Calculated properties

At the B3LYP-D4/C-PCM level, the second transition state in the aqueous oxidation of the In-P bond of In(OH)2(H2O)-PH2 (a cluster model of InP) by Cl2 (3 further explicit waters, etchant at 1 mol/L, multistep oxidation; at this point: In-P breaks) shows an In-P bond distance (bond to the leaving group) of 3.377 Å and an imaginary frequency magnitude of 36 cm^-1.
According to r2SCAN+rVV10, wurtzite AlN with B on 25% of the cation sites, with the dopants filling adjacent basal planes in turn (stress-free, Al36B12N48 cell) has an ε_11^S (static, ⊥ c) of 8.00 and an ε_∥(0) for E ∥ c at fixed strain of 8.94.